DFT results

rhombohedral Ca3SiO5 in R3m, N substituting for O (site 6 of 9), 1 in 15 by RPBE -> calculated largest energy gap near the Fermi level 3.824 eV, calculated HOMO-LUMO gap 0.000 eV
cubic Co2Ta in Fd-3m, No. 227, point defect Fe_Co, sublattice concentration 1/16 by PBE (remark: doubtful: it includes the strain energy of another functional's geometry) -> substitutional energy 0.02 eV